Calculated properties

a-Ta$_{2}$O$_{5}$ with a surface OH coverage of 4.7 per nm², MoO2Cl2 adsorbed on a full inhibitor layer of trimethoxy(propyl)silane (bound by Si(nPr)(OMe)3 + H* → SiC5H13O2* + CH4O; 1.6 per nm²), 1.27 nm² cell, gas at 10 Pa by transition-state theory on ωB97M-V//r²SCAN+rVV10 (remark: not checked against measurements; one patch of a glass that a learned potential made; the slab has a lower form; with estimated vibrations) → log10 of the equilibrium site occupancy (fraction of sites) by the intact molecule at 400 °C, neglecting reactions -7.0
acetic acid adsorbed on bare rutile SnO2(110), coverage 0.78 per nm², reacted: split into C2H3O2 (on Sn) and H (on O), 1 O-H bond opened by ωB97M-V//r²SCAN+rVV10 (remark: depends on the slab's thickness; other products may be lower) → adsorption energy of the reacted state relative to the gas-phase molecule (negative if exothermic) -3.30 eV
NH$_{3}$(ads) → NH$_{2}$(ads) + H(ads) on acetylacetonate-covered Ru(0001) (2.5 ligands/nm²), 1.59 nm² cell, acac: acetylacetonate by rev-vdW-DF2 (remark: this method missed its lab check on clean surfaces' barriers; the barrier may be too high, as the path starts above the reactants' lowest state) → energy barrier for the surface reaction from the adsorbed initial state 1.89 eV, reverse E$_{a}$ relative to isolated adsorbed products 1.66 eV, TS energy vs. gas-phase reactant 0.33 eV
OH-terminated amorphous SiO$_{2}$ (4.1 OH/nm²), reaction O-SiH(NMe2)2* → O-SiH(NMeCH2)* + HNMe2 (hydrogen transfer between ligands; following O-H* + SiH(NMe2)3 → O-SiH(NMe2)2* + HNMe2; the grafted Si is bonded to one O of the surface), 1.45 nm² cell by RPBE//r²SCAN+rVV10 (remark: not checked against measurements; one patch of a glass that a learned potential made; other bonds change too) → reaction energy ΔE$_{r}$ to the isolated products 2.11 eV, E$_{rxn}$, adsorbed final state, no desorption 1.47 eV, energy needed to release the adsorbed product into the gas phase 0.63 eV
HBr(ads) on bare β-phase Mo$_{2}$N(001), coverage 0.69 per nm², intact by r²SCAN+rVV10 (remark: the surface is metastable, as it has a lower form; at best metastable, as a reacted form is lower in r2SCAN+rVV10) → adsorbate net charge from Bader analysis -0.04 e, adsorbate-induced work-function shift, Δφ -0.27 eV
antipolar Pbca phase of ZrO$_{2}$ with Al and Ta substituted on 6.25% and 6.25% of the cation sites, respectively, stress-free, one quasi-random Zr28Al2Ta2O64 cell by r²SCAN+rVV10 (remark: not checked against measurements) → shortest pseudocubic lattice parameter 4.995 angstrom, intermediate pseudocubic lattice parameter 5.058 angstrom, longest cell edge in the pseudocubic setting 5.226 angstrom
[RuF(OH)$_{5}$]²⁻(aq), octahedral, triplet by B3LYP-D4/C-PCM with no outer waters (remark: a species may have a lower form) → harmonic wavenumber of the highest-frequency mode 3775 cm^-1
(001)-oriented Si with an otherwise Cl-saturated 2×1 surface reconstruction, reaction Br* + H* → HBr(g) (recombinative desorption) at the two atoms of one dimer (Si-Br and Si-H), 2.36 nm² cell by rev-vdW-DF2//r²SCAN+rVV10 (remark: not checked against measurements) → reaction energy ΔE with the products at infinite separation 2.87 eV, reaction energy (to the adsorbed products, before desorption) 2.17 eV, energy change on desorption of the product molecule (adsorbed → gas) 0.70 eV
non-crystalline In–Ga–Zn oxide with [In]:[Ga]:[Zn] = 4:2:3, Ga atom (with a share of the trapped electrons; neighbours O at 1.85, 1.96 and 1.98 Å; nearest metal Zn at 2.46 Å; 2.91 Å from the defect) at an O vacancy holding one H (charge -1; as H on metal; the missing O was bonded to 2 In and 1 Ga; nearest metals In at 1.9 Å, In at 2.1 Å, Ga at 2.9 Å, In at 3.1 Å and Ga at 3.2 Å) by LAK on r²SCAN geometries (remark: such values missed their lab check; a learned potential made the glass; it may ionize in a larger cell; metals trap two of the electrons, and in HSE06 such forms are almost never as stable as charge +1; includes a lasting rearrangement of the glass) → ⁷¹Ga C_Q 29.1 MHz, asymmetry parameter η of the electric field gradient tensor 0.64
Sc substituting for Al at the coincidence interface of Al3Sc(111) with two sheets of graphene, most stable site, one antisite atom per 0.87 nm², matched at 3:16 surface cells, rotated by 30°, graphene strained by 1.8% and 1.8% by r²SCAN+rVV10 (remark: an idealized interface, with no sites tried inside the graphene) → d$_{min}$(Sc-C) at the antisite atom 2.68 angstrom, d$_{min}$(Sc-Al) at the antisite atom 3.11 angstrom, minimum Sc-Sc interatomic distance measured from the antisite atom 3.19 angstrom, Sc-antisite Bader charge 1.30 e, Sc antisite Hirshfeld magnetic moment 0.44 μ_B, volume of the Voronoi cell centred on the Sc antisite atom 21.0 Å³
gas-phase dissociation TaCl4(OEt)⁻ → TaCl3(OEt)⁻ + Cl by ωB97M-V//ωB97X-D3(BJ) (remark: not checked against measurements; far from the other functionals; spin-contaminated) → ΔE of dissociation at 0 K 4.46 eV
N-decorated O vacancy near the interface of amorphous HfO$_{2}$ on amorphous In$_{3}$GaZn$_{2}$O$_{8}$, 2.9 Å into the amorphous In3GaZn2O8 from interface 1 by DFT (r2SCAN) (remark: one site in one model; the glass itself may hold the carrier; includes a wider rearrangement of the stack; its depth differs with its charge; the same calculation in HSE06 missed its lab check) → thermodynamic transition level ε(+4/+3) relative to the valence band maximum of amorphous In$_{3}$GaZn$_{2}$O$_{8}$ 0.07 eV
reaction Ta(CH3O)N* → TaN* + CH3O* on N-terminated ε-TaN(10-11) by harmonic transition-state theory on r²SCAN+rVV10//rev-vdW-DF2 (remark: the same calculation in rev-vdW-DF2 missed its lab check on barriers) → log10 of the rate constant of the forward reaction in s⁻¹ at 200 °C -2.8, log10 of the rate constant of the forward reaction in s⁻¹ at 300 °C -0.2, log10 of the rate constant of the forward reaction in s⁻¹ at 400 °C 1.5, log10(k$_{rev}$/s⁻¹) at 300 °C, per site at unit coverages 2.2
bixbyite Sc$_{2}$O$_{3}$, B interstitial (B$_\text{i}$) by r²SCAN with HSE06 band edges (remark: a lower state may be missing; such peaks were too low in GaN) → emission peak energy for radiative hole capture in charge state +1 1.72 eV
oxygen vacancy near the interface of germanium (001) with GeO$_{2}$, 4.9 Å into the amorphous GeO2 from interface 2, at a site bonded to 2 Ge by DFT (r2SCAN) (remark: one site in one model; one charge is only metastable; the same calculation in HSE06 missed its lab check) → Fermi energy relative to the Ge VBM at which charge states 0 and -1 are equally stable 0.88 eV, Fermi energy relative to the Ge VBM at which charge states 0 and -2 are equally stable 0.48 eV
slab model of the orthorhombic Pbcn Hf$_{0.5}$Zr$_{0.5}$O$_{2}$ (111) surface (free-standing, 3 cation layers), indexed on a 4.9 × 5.7 × 5.2 Å cell, Hf and Zr in alternate planes, bare by HSE06 on r²SCAN+rVV10 geometries (remark: not checked against measurements; it may have no barrier to the lower form; only metastable; the k-mesh can miss a band edge) → depth of the bulk conduction band minimum below the higher of the two surface vacuum levels 2.23 eV, χ (bulk CBM, lower-E$_{vac}$ side) 2.13 eV
an adlayer of NH3 on Sc/Si-terminated ScSi(010) (axes c < a < b), 1.16 nm² cell by rev-vdW-DF2 → work function Φ at 0.9 nm⁻² 2.50 eV, mean net charge per adsorbate from Bader analysis, coverage 0.9 per nm² -0.02 e, work function Φ at 3.4 nm⁻² 2.31 eV, mean net charge per adsorbate from Bader analysis, coverage 3.4 per nm² -0.12 e
free-standing HfO$_{2}$ slab (parent phase: monoclinic P21/c, orientation: ($\bar{1}$11), cation layers: 5), with 1 NH3 taken up on each face per 44 Å² cell by LDA on r²SCAN+rVV10 geometries (remark: not checked against measurements) → surface energy per unit area (mean of both faces, relative to the crystal and free NH3 at 0 K) 0.83 J m-2, E − E$_{ref}$ (ref.: bulk monoclinic P21/c with isolated NH$_{3}$ at 0 K) 225.8 meV per cation, reaction energy per NH$_{3}$ taken up by the bare film (negative if exothermic) -1.539 eV
non-crystalline In–Ga–Zn oxide with [In]:[Ga]:[Zn] = 3:2:1, In atom (bonded to 5 O; 2.58 Å from the defect) at interstitial H (charge +1; as a hydroxyl; nearest metals Ga at 2.4 Å, In at 2.6 Å, Zn at 2.6 Å, Ga at 2.8 Å and In at 3.1 Å) by DFT (r2SCAN) (remark: such values missed their lab check, which had only other elements; a learned potential made the glass; the sign means little, as η is near 1) → QCC C_Q for In-115 -146 MHz, asymmetry parameter η of the electric field gradient tensor 0.95
gas-phase reaction MoO2Cl2(SMe2) → MoO2Cl2 + Me2S by a collision-limit estimate on r²SCAN-D4//PBE0-D3(BJ) (remark: not checked against measurements) → log10(k∞,max/s⁻¹) at 200 °C 12.0, log10(k∞,max/s⁻¹) at 300 °C 13.1
4H-SiC, N interstitial complexed with the O interstitial (N$_\text{i}$–O$_\text{i}$), 4H polytype, charge 0, spin 1/2, about Cs symmetry, nucleus: Si with 1 N at 1.72 Å and 3 C at 1.84 to 1.88 Å, 1.72 Å from the atom with the most spin by hybrid DFT (HSE06) (remark: this charge is never the stable one; the isotropic part lacks core polarization) → isotropic part of the ²⁹Si hyperfine tensor 14.2 MHz, b(²⁹Si) (A∥ = a + 2b) -0.14 MHz
(100)-oriented 180° domain boundary in polar orthorhombic Hf$_{0.75}$Zr$_{0.25}$O$_{2}$, space group Pca2_1, with the tetragonal pattern kept and the polar layers in register, cations ordered with one Zr in each 12-atom cell by r²SCAN+rVV10 → mean Zr bond length inside a domain 2.159 angstrom, mean Hf bond length inside a domain 2.144 angstrom, Zr mean bond length (domain wall) 2.152 angstrom, Hf mean bond length (domain wall) 2.140 angstrom, mean bond length of Zr at the moving wall's transition state 2.164 angstrom, mean bond length of Hf at the moving wall's transition state 2.148 angstrom
the gas-phase dissociation WH3 → WH2 + H by r²SCAN-D4//ωB97X-D3(BJ) (remark: not checked against measurements) → BDE at 0 K 2.89 eV
InGaZnO$_{4}$ (amorphous, quench rate = 3 K/ps), Zn atom (neighbours O at 1.96, 2.02 and 2.03 Å; H at 1.61 Å; nearest metal Zn at 2.65 Å; 1.61 Å from the defect) at an O vacancy holding one H (charge -1; as H on metal; the missing O was bonded to 2 In, 1 Ga and 1 Zn; nearest metals In at 1.3 Å, In at 2.1 Å, Ga at 2.3 Å, Zn at 2.7 Å and Ga at 3.4 Å) by HSE06 on r²SCAN geometries (remark: such values missed their lab check; a learned potential made the glass; metals trap two of the electrons, and in HSE06 such forms are almost never as stable as charge +1) → ⁶⁷Zn quadrupolar coupling constant C_Q -14.9 MHz, asymmetry parameter η of the electric field gradient tensor 0.22
Pt/a-HfO$_{2}$/Pt junction with (111)-oriented electrodes, model's 3 Hf atoms bonded to eight O in the amorphous HfO2 in a stack by PBEsol on r²SCAN geometries (remark: atoms' shifts narrowly missed their lab check; one small model of the interface; the stack has a lower, rebuilt form; the shift's zero is unsure by a few tenths of an eV; the frozen core made Hf's shifts 21% too large in test molecules) → site-averaged initial-state Hf 4f XPS shift relative to the mean line 3 to 5.5 Å away from the metal in amorphous HfO$_{2}$ 0.01 eV, lowest hafnium 4f core-level binding-energy shift (initial state) from the average over the amorphous HfO$_{2}$ region 3 to 5.5 Å from the metal -0.33 eV, maximum initial-state Hf 4f core-level shift relative to the mean line in amorphous HfO$_{2}$ 3 to 5.5 Å from the metal 0.38 eV
CH$_{3}$CHCH* dissociation to CH$_{3}$CCH* + H* at the (321) surface of molybdenum by r²SCAN+rVV10//rev-vdW-DF2 (remark: the same calculation in rev-vdW-DF2 missed its lab check; no saddle was found on the path) → energy barrier of the proposed pathway from the adsorbed reactant 0.18 eV
SbEt3 adsorbed on bare Cu(111), coverage 0.67 per nm², intact by rev-vdW-DF2 → length of the shortest adsorbate-to-surface Sb-Cu bond 2.79 angstrom
elementary step SiH$_{3}$Cl* → SiH$_{3}$* + Cl* at the Ni/Si-terminated (111) surface of NiSi by r²SCAN+rVV10//rev-vdW-DF2 (remark: not checked against measurements) → reaction energy for separately adsorbed reactants and products -1.53 eV
loss of one I atom from adsorbed AlHI$_{2}$ to the surface, forming AlHI* and I*, on Al-terminated Al$_{3}$Ta(110) by RPBE//rev-vdW-DF2 → energy barrier for the surface reaction from the adsorbed initial state 0.55 eV, TS energy vs. gas-phase reactant -1.17 eV
non-crystalline In–Ga–Zn oxide with [In]:[Ga]:[Zn] = 1:2:1, Zn atom (bonded to 5 O at 1.95 to 2.33 Å), defect-free, quenched sample 1 by LAK on r²SCAN geometries (remark: such values missed their lab check; a learned potential made the glass) → ⁶⁷Zn quadrupolar coupling constant C_Q 15.1 MHz
single Rh adatom at an A-type step on Rh(111) with 50% Cu in the edge row, at every other site by transition-state theory on r²SCAN+rVV10 with PBEsol's prefactor (remark: this method missed its lab check on barriers; the program warned about an electronic state; the slab's magnetism may be an artefact; the added element's arrangement is assumed) → rate constant k(25 °C) per path for descent of the step by hopping 0.025 s⁻¹, rate constant k(100 °C) per path for descent of the step by hopping 15 s⁻¹, rate constant k(250 °C) per path for descent of the step by hopping 23000 s⁻¹, rate constant k(400 °C) per path for descent of the step by hopping 1.3e+06 s⁻¹
the gas-phase dissociation SiH2MeCl → SiH2Cl + CH3 by CCSD(T)//ωB97X-D3(BJ) (remark: not checked against measurements) → BDE at 0 K 3.87 eV